Computed values

rMS-RPBEl run on Hg2 S3 Zn1 in Cmc2_1, no. 36, (010) slab, 7.0 Å film finished: VBM depth below vacuum = 5.56 eV